Calculated properties

## Ga-doped antipolar orthorhombic Pbca Hf₀.₅Zr₀.₅O₂ with 6.25% Ga on the cation sites and 1.56% charge-compensating O vacancies on the O sites, clamped to the polar phase's (001) plane at -2% biaxial strain, in its own lowest orientation, one quasi-random Hf15Zr15Ga2O63 cell
DFT-LDA results
remark: not checked against measurements
energy difference from the polar Pca2_1 film, E − E_film(Pca2_1): -33.4 meV per formula unit

## charge-compensated Mg-doped tetragonal HfO₂ (P42/nmc) with Mg on 3.12% of cation sites and vacancies on 1.56% of O sites, clamped to the polar phase's (001) plane at -2% biaxial strain, in its own lowest orientation, one quasi-random Hf31MgO63 cell
r2SCAN meta-GGA results
remark: the same calculation in r2SCAN+rVV10 missed its lab check; the tetragonal cell has distorted in this method
energy difference from the polar Pca2_1 film, E − E_film(Pca2_1): 46.2 meV per formula unit

## Sc-substituted m-phase ZrO₂ (P21/c) with a Sc cation fraction of 6.25% and a compensating O-vacancy fraction of 1.56%, clamped to the polar phase's (111) plane at +1% biaxial strain, in its own lowest orientation, one quasi-random Zr30Sc2O63 cell
r2SCAN+rVV10 results
remark: not checked against measurements
energy difference from the polar Pca2_1 film, E − E_film(Pca2_1): 25.1 meV per formula unit

## non-polar orthorhombic (Pbcn) HfO2 with Ca on 3.12% of the cation sites and compensating vacancies on 1.56% of the O sites, clamped to the polar phase's (001) plane at -3% biaxial strain, in its own lowest orientation, one quasi-random Hf31CaO63 cell
r2SCAN+rVV10 results
remark: not checked against measurements
energy difference from the polar Pca2_1 film, E − E_film(Pca2_1): 21.7 meV per formula unit

## yttrium-doped Hf₀.₅Zr₀.₅O₂ in the polar Pca2_1 phase, Y on 6.25% of cation sites with compensating V_O on 1.56% of O sites, clamped to the polar phase's (001) plane at +3% biaxial strain, in its own lowest orientation, one quasi-random Hf15Zr15Y2O63 cell
HSE06 on r2SCAN+rVV10 geometries results
remark: not checked against measurements
energy difference from the polar Pca2_1 film, E − E_film(Pca2_1): -23.8 meV per formula unit

## o-HfO₂ (Pbcn), clamped to the polar phase's (001) plane at -1% biaxial strain, in its own lowest orientation
HSE06 on r2SCAN+rVV10 geometries results
remark: not checked against measurements
energy difference from the polar Pca2_1 film, E − E_film(Pca2_1): -17.6 meV per formula unit

## t-ZrO₂ (P42/nmc), clamped to the polar phase's (111) plane at +2% biaxial strain, in its own lowest orientation
HSE06 on r2SCAN+rVV10 geometries results
remark: the same calculation in r2SCAN+rVV10 missed its lab check
energy difference from the polar Pca2_1 film, E − E_film(Pca2_1): 24.1 meV per formula unit

## HfO₂ (Pbcn, SG 60) with barium at 3.12% of cation sites, charge neutrality being kept by oxygen vacancies at 1.56% of oxygen sites, clamped to the polar phase's (001) plane at -3% biaxial strain, in its own lowest orientation, one quasi-random Hf31BaO63 cell
DFT (PBEsol) results
remark: not checked against measurements
energy difference from the polar Pca2_1 film, E − E_film(Pca2_1): 8.6 meV per formula unit

## monoclinic HfO₂ (P21/c) alloyed with Ce at 6.25% of the metal sites, clamped to the polar phase's (001) plane at -3% biaxial strain, in its own lowest orientation, one quasi-random Hf30Ce2O64 cell
DFT-LDA results
remark: not checked against measurements
energy difference from the polar Pca2_1 film, E − E_film(Pca2_1): -20.3 meV per formula unit

## Ca-substituted m-phase ZrO₂ (P21/c) with a Ca cation fraction of 3.12% and a compensating O-vacancy fraction of 1.56%, clamped to the polar phase's (001) plane at -1% biaxial strain, in its own lowest orientation, one quasi-random Zr31CaO63 cell
HSE06 on r2SCAN+rVV10 geometries results
remark: not checked against measurements
energy difference from the polar Pca2_1 film, E − E_film(Pca2_1): -43.8 meV per formula unit

## monoclinic Hf₀.₅Zr₀.₅O₂ (P21/c) alloyed with Ge at 6.25% of the metal sites, clamped to the polar phase's (111) plane at -2% biaxial strain, in its own lowest orientation, one quasi-random Hf15Zr15Ge2O64 cell
r2SCAN meta-GGA results
remark: not checked against measurements; the monoclinic phase is strongly distorted
energy difference from the polar Pca2_1 film, E − E_film(Pca2_1): -39.1 meV per formula unit

## antipolar orthorhombic (Pbca) Hf0.5Zr0.5O2, clamped to the polar phase's (001) plane at 0% biaxial strain, in its own lowest orientation, one quasi-random Hf16Zr16O64 cell
DFT-LDA results
remark: not checked against measurements
energy difference from the polar Pca2_1 film, E − E_film(Pca2_1): -15.4 meV per formula unit